Calculated properties

W_4 on Si(111):CH₃, one CH₃ per outermost Si atom, most stable structure located, not reacted with the substrate by HSE06+D3(BJ)//r²SCAN+rVV10 (remark: the same calculation in r2SCAN+rVV10 missed its lab check; the intact adatom is only metastable; rests on an intact structure that is metastable against reacting with the surface) -> cluster binding energy per atom vs. separated adatoms on the surface (positive = bound) 2.98 eV